RbMnCl3·2H2O (P-1) | r2SCAN+U | electron mass (at 16° from a) 0.42 m_e | electron mass (at 19° from [1−11]) 0.47 m_e | electron mass (at 24° from the normal to the ac plane) 0.50 m_e
SrAs2 (P21/c) | r2SCAN+rVV10 | electron mass (at 6° from c) 0.24 m_e | electron mass (at 6° from the normal to the bc plane) 0.74 m_e | electron mass (along b) 1.4 m_e
triclinic BaLaNiNbO6 (#1) | r2SCAN+U | electron mass (at 5° from a) 2.3 m_e | electron mass (at 6° from b) 6.5 m_e | electron mass (at 3° from the normal to the ab plane) 16 m_e
monoclinic Zr(AsO4)F (#12) | r²SCAN | electron mass (at 5° from [10−1]) 1.3 m_e | electron mass (at 14° from [101]) 1.9 m_e | electron mass (along b) 2.6 m_e
tetragonal Ba5OSe4 (#79) | r2SCAN+rVV10 | electron mass (in the ab plane) 0.50 m_e | electron mass (along c) 0.82 m_e
orthorhombic HgP2 (#33) | r²SCAN | electron mass (along c) 0.48 m_e | electron mass (along b) 0.48 m_e | electron mass (along a) 0.64 m_e
Ba5Bi5O13 (C2) | r²SCAN | electron mass (at 8° from [101]) 0.43 m_e | electron mass (along b) 1.1 m_e | electron mass (at 22° from a) 4.2 m_e
triclinic C18H32Cl2N12O4Zn (#2) | r2SCAN+rVV10 | electron mass (at 11° from the normal to the bc plane) 1.4 m_e | electron mass (at 10° from b) 2.0 m_e | electron mass (at 2° from the normal to the ab plane) 14 m_e
triclinic C24H22N4O6 (#2) | r2SCAN+rVV10 | electron mass (along a) 1.7 m_e | electron mass (at 5° from b) 13 m_e
monoclinic Na3Pr2NdSe6 (#12) | r2SCAN+rVV10 | electron mass (along b) 0.44 m_e | electron mass (along a) 0.45 m_e | electron mass (normal to the ab plane) 0.60 m_e
monoclinic PdIBr (#14) | r2SCAN+rVV10 | electron mass (at 7° from [101]) 0.48 m_e | electron mass (along b) 0.67 m_e | electron mass (at 9° from [10−1]) 2.4 m_e
Li3Sc3TiSe8 (R-3m) | r²SCAN | electron mass (in the ab plane) 0.94 m_e | electron mass (along c) 2.8 m_e
rhombohedral CaLaBiTe (#160) | r2SCAN+rVV10 | electron mass (in the ab plane) 0.32 m_e | electron mass (along c) 0.30 m_e
tetragonal CdGa2SnAs4 (#121) | r2SCAN+rVV10 | electron mass (in the ab plane) 0.029 m_e | electron mass (along c) 0.040 m_e
orthorhombic SrCd2O3 (#71) | r²SCAN | electron mass (along a) 0.21 m_e | electron mass (along c) 0.22 m_e | electron mass (along b) 0.27 m_e
trigonal TlPbYCl6 (#163) | r2SCAN+rVV10 | electron mass (in the ab plane) 1.6 m_e | electron mass (along c) 3.9 m_e
monoclinic BaPrAlSe4 (#11) | r2SCAN+rVV10 | electron mass (along [10−1]) 0.48 m_e | electron mass (along b) 0.55 m_e | electron mass (at 15° from [101]) 0.79 m_e
Tl3TeCl7 (Cm) | r2SCAN+rVV10 | electron mass (at 4° from a) 0.23 m_e | electron mass (along b) 0.91 m_e | electron mass (at 4° from the normal to the ab plane) 2.0 m_e
hexagonal CsHoS2 (#194) | r2SCAN+rVV10 | electron mass (in the ab plane) 0.46 m_e | electron mass (along c) 0.54 m_e
NiSeO4 (Cmcm) | r2SCAN+U | electron mass (along a) 0.37 m_e | electron mass (along b) 0.55 m_e | electron mass (along c) 0.55 m_e
K2Ru3O8 (C2/m) | r²SCAN | electron mass (along c) 2.9 m_e | electron mass (along b) 8.1 m_e
orthorhombic Ba4InReO8 (#65) | r²SCAN | electron mass (along b) 5.3 m_e | electron mass (along c) 8.2 m_e | electron mass (along a) 8.8 m_e
monoclinic Ba3ZnSi2 (#14) | r²SCAN | electron mass (at 6° from the normal to the bc plane) 2.2 m_e | electron mass (along b) 2.4 m_e | electron mass (at 6° from c) 2.7 m_e
AlSeCl7 (P1) | r2SCAN+rVV10 | electron mass (at 16° from the normal to the ab plane) 9.6 m_e | electron mass (at 16° from a) 19 m_e | electron mass (at 3° from the normal to the ac plane) 37 m_e